Formula & Symmetry & Method & Remark & Result \\
\hline
Ta$_{2}$NbRu$_{3}$ & #123 & BLYP & doubtful: it includes the strain energy of another functional's geometry & ΔE$_{f}$ -0.25 eV atom⁻¹ \\
rock-salt LiCl & - & DFT (PBEsol) & doubtful & hole effective mass (harmonic mean over directions) 1.108 m0 \\